First-principles data

We ran PET-OMat-S+D3(BJ) (machine-learned potential) on Zn2SnGeN4 (I-4) (+1% uniaxial strain along [001]) and found that its volume is 13 Å³ per atom.